When the reaction Ru(tmm)(CO)3 → C7H5O3Ru* + H* (by C-H scission; Ru(tmm)(CO)3 = tricarbonyl(trimethylenemethane)ruthenium) at a full inhibitor layer of butanethiol (bound by BuSH → C4H9* + S* + ½ H2; 2.7 per nm²) on bare W(110) (1.48 nm² cell) is calculated with rev-vdW-DF2//r²SCAN+rVV10 (remark: not checked against measurements; an unconfirmed saddle; the inhibitors move aside, over an unknown barrier), the transition-state energy referenced to the reactants at infinite separation is 0.69 eV, the transition-state energy relative to the adsorbed state is 1.20 eV and the change in transition-state energy on inhibition, inhibited minus uninhibited, most favourable site on each surface is 5.69 eV.

When the reaction O-H* + Ru(chd)(CO)3 → O-Ru(CO)3(chd·H)* (Ru(chd)(CO)3 = tricarbonyl(1,3-cyclohexadiene)ruthenium) at a full inhibitor layer of acetic acid (bound by AcOH + OH* → C2H3O2* + H2O; 0.7 per nm²) on methylated a-SiO2 representing SiOCH, with surface densities of 2.8 nm⁻² for Si-CH3 and 1.4 nm⁻² for OH (A = 1.45 nm² per cell) is calculated with optB88-vdW//r²SCAN+rVV10 (remark: not checked against measurements; a higher saddle may lie on the way; an unconfirmed saddle; one patch of a glass that a learned potential made; the slab may have a lower form), the transition-state energy referenced to the reactants at infinite separation is 2.06 eV, the transition-state energy relative to the adsorbed state is 2.83 eV and the change in transition-state energy on inhibition, inhibited minus uninhibited, most favourable site on each surface is 1.68 eV.

We ran rev-vdW-DF2//r²SCAN+rVV10 on the reaction Ru(tmm)(CO)3 → C7H5O3Ru* + H* (by C-H scission; Ru(tmm)(CO)3 = tricarbonyl(trimethylenemethane)ruthenium) at a full inhibitor layer of 3-hexyne (bound by hexyne → C6H9* + ½ H2; 3.2 per nm²), less one molecule per cell, on clean Ru(0001) surface (A = 1.57 nm² per cell) (remark: not checked against measurements) and found that its transition-state energy referenced to the reactants at infinite separation is 0.92 eV, its transition-state energy relative to the adsorbed state is 1.31 eV, its change in transition-state energy on inhibition, inhibited minus uninhibited, most favourable site on each surface is 3.95 eV and its reaction energy before product desorption, relative to the separated reactants is 0.36 eV.

When the reaction N-H* + HfCp(NMe2)3 → N-Hf(C5H5)(NMe2)2* + HNMe2 (HfCp(NMe2)3 = (cyclopentadienyl)tris(dimethylamido)hafnium) at a full inhibitor layer of hexafluoroacetylacetone (enol) (bound by Hhfac + NH2* → C5HO2F6* + NH3; 1.7 per nm²), less one molecule per cell, on amorphous Si3N4 with 4.3 NH2 and 4.3 NH per nm² (1.16 nm² cell) is calculated with optB88-vdW//r²SCAN+rVV10 (remark: not checked against measurements; its edge-sharing tetrahedra may be unusually reactive; one patch of a glass that a learned potential made; the slab has a lower form), the transition-state energy referenced to the reactants at infinite separation is -0.65 eV, the transition-state energy relative to the adsorbed state is 0.74 eV, the change in transition-state energy on inhibition, inhibited minus uninhibited, most favourable site on each surface is -0.04 eV, the reaction energy before product desorption, relative to the separated reactants is -1.23 eV and the reaction energy from the separated reactants to the separated products is -0.82 eV.